crystal  space group  system  functional  remark  binding energy of interstitial boron to the vacancy excluding ZPE (positive for attraction) [eV]  zero-point-corrected vacancy binding energy E$_{bind}$ of interstitial B (ZPE from r2SCAN, positive when binding is favorable) [eV]
Ni$_2$Si  Pnma  bound B–vacancy pair, with the vacancy on the Si site,, B adjacent to 9 Ni  r²SCAN+rVV10 on rescaled r²SCAN geometries  not checked against measurements  3.08  3.13